DFT results

Task: estimate the r²SCAN result for the (110) surface of tetragonal molybdenum chromium silicide Mo4CrSi3 (#140) (terminated by a half-occupied layer of Si over 2 Mo).
Answer: work function 4.8 eV

Q: What does r²SCAN give for the (101) surface of tetragonal strontium manganese rhodium germanide SrMnRhGe2 (#119) (terminated by Sr over Rh and Ge)?
A: The work function is 2.2 eV.

Q: What does r²SCAN give for the (01-12) surface of rhombohedral Nb2Zn3Al intermetallic (#166) (terminated by a half-occupied layer of Nb over 2 Zn)?
A: The work function is 4.1 eV.

Q: What does r²SCAN give for the (10-10) surface of hexagonal CoSn intermetallic (#191) (terminated by Sn over 2 Co)?
A: The work function is 4.5 eV.

Q: What does r²SCAN give for the (101) surface of tetragonal Ba6ZnAl intermetallic (#139) (terminated by Ba over Ba and Zn)?
A: The work function is 2.3 eV.

Q: What does r²SCAN give for the (110) surface of Ruddlesden–Popper Sr4Ru3O10 (#64) (terminated by O (out of RuO) over SrO2, Ru (out of RuO) and SrO2)?
A: The work function is 3.8 eV.

Task: estimate the r²SCAN result for the (100) surface of Ca2CoRhSn4 (Amm2) (ending in Sn over CaRh).
Answer: work function 4.1 eV

Q: What does r²SCAN give for the (10-11) surface of rhombohedral Fe3Ni intermetallic (#166) (terminated by a half-occupied layer of FeNi over 2 Fe)?
A: The work function is 4.3 eV.

Task: estimate the r2SCAN+rVV10 result for the (100) surface of cubic lanthanum arsenide La4As3 (#220) (terminated by a half-occupied layer of As over 2 La).
Answer: work function 2.8 eV

Q: What does r²SCAN give for the (10-1) surface of Sc3SiSe2 (C2/c) (ending in Sc over ScSiSe2)?
A: The work function is 3.5 eV.

Task: estimate the r²SCAN result for the (111) surface of cubic Ni2NbSn intermetallic (#225) (terminated by Sn over Ni).
Answer: work function 4.5 eV

Task: estimate the r²SCAN result for the (100) surface of L12 LuAl3 (Pm-3m) (ending in 2 Al over LuAl).
Answer: work function 4.4 eV